DFT results

Task: estimate the SevenNet-0 (machine-learned potential) result for the (010) surface of Zr2CoNi (space group P21/m) (4.0 Å film).
Answer: surface formation energy 1.69 J/m²

Task: estimate the DFT-r2SCAN result for the (110) surface of Ru4IrNiAl4 (space group P4mm) (6.2 Å film).
Answer: average nearest-neighbour interatomic distance 2.513 Å, film thickness t from the outermost nuclear positions 4.349 Å and minimum nearest-neighbour distance 2.442 Å